formula	space group	case	theory	result	expt.
TiW4	R-3m	-	PBE	density of states within about 0.2 eV of the Fermi level 0.465 states/eV per atom	-
SnVSr$_{2}$S$_{6}$	#164	P = 6 GPa	PBE	density of states within about 0.2 eV of the Fermi level 0.293 states/eV per atom; spin polarisation near the Fermi level 86.87 %; largest spin moment on one atom 1.051 μB	-
hcp Cr	-	-	LDA	density of states within about 0.2 eV of the Fermi level 1.601 states/eV per atom; mean Fermi velocity 3.155 10⁵ m/s	-
SnMoN$_{2}$	#166	P = 7.5 GPa	AM05	density of states within about 0.2 eV of the Fermi level 0.576 states/eV per atom; mean Fermi velocity 4.112 10⁵ m/s	-
NiAs-type CrSb	#194	-	LDA	density of states within about 0.2 eV of the Fermi level 0.636 states/eV per atom; mean Fermi velocity 4.208 10⁵ m/s; spin polarisation near the Fermi level 20.02 %; largest spin moment on one atom 2.552 μB	ordered moment 2.7 μB (for Cr, 298 K, neutron diffraction)
Si$_{4}$C$_{3}$Ge	#156	P = 3 GPa	LDA	density of states within about 0.2 eV of the Fermi level 0.228 states/eV per atom	-
Ga$_{3}$Y	#221	-	r2SCAN	density of states within about 0.2 eV of the Fermi level 0.381 states/eV per atom; shear modulus (Hill average) 43.58 GPa; Young's modulus (Hill average) 109.5 GPa; elastic constant C11 134.4 GPa; elastic constant C12 44.91 GPa; elastic constant C44 42.84 GPa	-
Pt$_{3}$Ir$_{3}$Ti$_{2}$B$_{2}$	#99	-	PBEsol	density of states within about 0.2 eV of the Fermi level 0.505 states/eV per atom	-
Ti3Co3Ge2Si	P-6	-	PBEsol	density of states within about 0.2 eV of the Fermi level 0.765 states/eV per atom	-
AgCu2Sn	Fm-3m	+4.5% biaxial strain in the (111) plane, other dimensions held	LDA	density of states within about 0.2 eV of the Fermi level 0.253 states/eV per atom; mean Fermi velocity 10.27 10⁵ m/s	-
Ta$_{2}$Co$_{3}$Si$_{4}$	#164	-	LDA	density of states within about 0.2 eV of the Fermi level 0.449 states/eV per atom	-
CuRhSbAs	#156	-	PBEsol	density of states within about 0.2 eV of the Fermi level 0.605 states/eV per atom; mean Fermi velocity 5.608 10⁵ m/s	-